First-principles data

Crystal  Case  Method  Remark  Transition-state Hirshfeld charge of the reacting fluorine atom [e]
amorphous Si2N2O with surface concentrations [NH2] = 1.7 nm⁻², [OH] = 3.4 nm⁻² and [NH] = 3.4 nm⁻²  etch step (*NH)2(*O)Si(OH) + HF(g) + H2O(g) → (*NH)2SiF(OH) + *OH + H2O(g) (HF breaking the Si-O back bond, with H2O as the proton's relay), Si site, starting coordination 2 O (1.62, 1.66 Å) + 2 N (1.70, 1.73 Å), rupture of the 1.66 Å bond, lateral cell area 1.18 nm²  r2SCAN+rVV10  one patch of a glass that a learned potential made; one site of one small amorphous model; the surface is metastable, as it has a lower form  -0.20